At the DFT-PBEsol level, AuNiMn<sub>4</sub>N<sub>2</sub> (space group P-6m2, no. 187) shows an E<sub>f</sub> of -0.2 eV atom⁻¹.
According to EAM (force field), PtCo<sub>2</sub>Ni<sub>2</sub>Fe<sub>11</sub> (space group P1, no. 1) (near configuration) has a pair interaction energy (negative = attractive) of -0.077 eV.
According to DFT-HSE06, the (101) surface of WMo6 (space group I4/mmm) (9.3 Å film) has a calculated electronic band gap of 0.0 eV.
According to vdW-DF2, the (001) surface of CdGa2GeO6 (space group C2/c) (10.5 Å film) has an EA of 5.9 eV.
According to DFT-HSE06, a (110) slab of Sr<sub>2</sub>OTe (space group Cmcm, no. 63) (12.2 Å thick layer) has a surface formation energy of 0.6 J m⁻².
According to DFT-PBEsol, a Ge<sub>Si</sub> center in Mg<sub>3</sub>Si<sub>2</sub> (space group P4/mbm, no. 127) (1 out of 16) has a substitution energy E<sub>sub</sub> of -0.2 eV.
According to v2-sregTM, Al<sub>2</sub>CuO<sub>4</sub> spinel has a density of states within about 0.4 eV of the Fermi energy of 0.439 states/eV per atom, a spin polarization around the Fermi energy of -90.33 % and a largest atomic spin magnetic moment of 0.663 Bohr magnetons.
At the DFT-PBEsol level, the (010) surface of PtAl3 (space group Pnma) (11.5 Å film) shows a density of states within about 0.2 eV of the Fermi energy of 0.308 states/eV per atom.
At the HISS level, TiVSn2Se8 (space group P1) shows a largest atomic spin magnetic moment of 1.868 Bohr magnetons.
At the r2SCAN0 level, a neutral Mg interstitial in MgCdS2 (space group P3m1) (32-atom cell) shows a calculated energy of the lowest unoccupied state relative to the highest occupied state of 2.097 eV.
At the DFT-r2SCAN level, a (110) slab of L21 GaFe<sub>2</sub>Ti (8.1 Å thick layer) shows a density of states within about 0.2 eV of the Fermi energy of 0.750 states/eV per atom, a spin polarization around the Fermi energy of -39.44 % and a largest atomic spin magnetic moment of 2.534 Bohr magnetons.
At the DFT-HSE06 level, a V<sub>Fe</sub>[0] center in FeNb<sub>2</sub> (space group I4/mmm, no. 139) (27-atom supercell) shows a density of states within about 0.4 eV of the Fermi energy of 0.541 states/eV per atom, a spin polarization around the Fermi energy of 11.22 %, a net magnetic moment of the simulation cell (spin only) of 6.63 Bohr magnetons and a largest atomic spin magnetic moment of 2.559 Bohr magnetons.
At the HSE12s level, PtRh4 (space group I4/m) shows a calculated electronic band gap of 0.0 eV.
At the DFT-r2SCAN level, a Br<sub>F</sub> center in CuSrLiF<sub>6</sub> (space group P312, no. 149) (1 out of 18) shows a net magnetic moment of the simulation cell (spin only) of 6 Bohr magnetons and a largest atomic spin magnetic moment of 1.234 Bohr magnetons.
At the DFT-HSE06 level, a (100) slab of Zn<sub>6</sub>Ag<sub>5</sub>Au (space group C2/m, no. 12) (6.8 Å thick layer) shows a calculated electronic band gap of 0.0 eV.
At the r2SCAN+rVV10+SOC level, the (010) surface of W7Ag (space group Cmmm) (6.6 Å film) shows a density of states within about 0.2 eV of the Fermi energy of 0.729 states/eV per atom.
According to MACE-MPA-0 (machine-learned potential), Ni<sub>7</sub>Pt<sub>2</sub>FeMn (space group Cm, no. 8) has a volume of 12 Å³/atom.
According to SevenNet-l3i5 (machine-learned potential), Ag<sub>2</sub>CoRu (space group P-3m1, no. 164) has an E<sub>f</sub> of 0.4 eV atom⁻¹.
According to DFT-PBEsol, the Ta_Ce defect in a sheet of CeH2P2O6 (1 in 4) has a net magnetic moment of the simulation cell (spin only) of 1 Bohr magnetons and a largest atomic spin magnetic moment of 0.326 Bohr magnetons.
According to DFT-r2SCAN, a Pb<sub>Ga</sub> center in rock-salt GaN (space group Fm-3m, no. 225) (1 out of 27) has a lattice constant a of 4.257 Å, an avg. dopant–NN distance (6 neighbors) of 2.246 Å and a change in average atomic volume of 2.881 %.
At the BLYP level, a (110) film of Co3Pt2Al (about 8 Å thick ({110} on the underlying tetragonal axes)) shows a magnetization M of 0.8 Bohr magnetons per atom.
According to DFT-r2SCAN, a (100) slab of FeCuSr<sub>2</sub>O<sub>3</sub>S (space group P4/nmm, no. 129) (7.7 Å thick layer) has a VBM depth below vacuum of 3.5 eV.
At the r2SCAN+D4 level, a (100) slab of Zn<sub>2</sub>MgS<sub>3</sub> (space group I-4m2, no. 119) (3.8 Å thick layer) shows a VBM depth below vacuum of 6.5 eV.
At the DFT-HSE06 level, a (001) slab of CrNaF<sub>6</sub> (space group Fm-3m, no. 225) (8.1 Å thick layer) shows a magnetization M of 0.1 Bohr magnetons per atom.